Computed values

[rev-vdW-DF2] (101) surface of α-cristobalite SiO2 with 4.9 Q³ silanols/nm², band of the bend of OH bonded to Hf and Zr (mixed with the Hf-O stretch of OH bonded to Hf and Zr; the lower in wavenumber of 2 such; one mode per cell) at the reacting site after the step Hf-O-H* + ZrCl4 → Hf-O-ZrCl3* + HCl (earlier: HfCl4 binds at O-H and loses Cl as HCl, then H2O replaces the grafted group's Cl with OH, releasing HCl (three times)), simulation cell of 1.6 nm² (remark: not checked against measurements; the product may have lower forms): absolute IR intensity A per cell (E-field perpendicular to the surface) = 89 km/mol
[PBEsol] the bcc W(110) / 3 atomic planes of Ta-terminated rock-salt TaN(111) / fcc Cu(111) junction, listed from the bottom up, matched at 10:9:12 surface cells, strained by up to 4.1%, each crystal's close-packed rows turned from the last one's by 0° then 29° (remark: the same calculation in r2SCAN missed its lab check; an idealized interface): adhesion work at the interface of the bottom W with TaN = 6.59 J m-2, work of adhesion Wad of the interface between TaN and the top Cu layer = 4.15 J m-2
[HSE06] InGaZnO4 (P2/m), Li on Zn's site next to W on In's site, with its cations ordered, in its lowest form at each charge (remark: the supercell may bias an open shell's anisotropy; not checked against measurements): lowest eigenvalue of the elastic dipole tensor in charge state +1, with the Fermi level at the VBM (positive for lattice expansion) = -8.2 eV, second-largest principal value of the elastic dipole tensor Pij at q = +1 with the Fermi level at the valence band edge (positive sign for expansion) = -4.1 eV, maximum eigenvalue of the elastic dipole tensor Pij for q = +1 and EF = E_VBM (positive = expansive) = 0.7 eV
[RPBE//rev-vdW-DF2] H2O + I → HI + OH reaction with all species adsorbed on W(110): ΔE‡ from the separately adsorbed reactants = 1.37 eV